Simulation summary

LDA predicts that ZrTi2SnS8 (space group Pm) has a density of electronic states g(E) within roughly 0.4 eV on either side of the Fermi level of 0.178 states/eV per atom.

PBEsol predicts that a neutral Te vacancy (6-fold site) in Nb3Te4 (space group P63/m) (28-atom cell) has a density of electronic states g(E) within roughly 0.4 eV on either side of the Fermi level of 0.414 states/eV per atom.

r2SCAN predicts that NiCo$_{2}$Rh (space group Pmm2) has a density of electronic states g(E) within roughly 0.4 eV on either side of the Fermi level of 0.840 states/eV per atom, a spin polarisation of the electronic states near the Fermi level of -59.04 % and a highest spin moment of any atom of 2.080 μB.

PBEsol gives LiInO (space group P4/mmm) ((001) biaxial strain ε$_{∥}$ = -1.5%, ordered-cell indexing) a density of electronic states g(E) within roughly 0.4 eV on either side of the Fermi level of 0.163 states/eV per atom.